Simulation summary

Crystal & Space group & Case & Theory & Density of states within about 0.2 eV of the Fermi level [states/eV per atom] & Mean Fermi velocity [10⁵ m/s] \\
\hline
HfZrSi$_{2}$ & Pmmm & constrained to the ZrTaSi$_{2}$ lattice & PBE & 0.439 & 4.549 \\